Within DFT (PBEsol), monoclinic ordered ZnSn0.75Si0.25P2 (C2) (+2.4% equibiaxial strain in (001)) is found to have a calculated VBM–CBM gap of 0.76 eV.
Within MN12-SX, trigonal ordered Ga0.875Al0.125Te0.125Se0.875 (P3m1) is found to have a calculated VBM–CBM gap of 1.47 eV.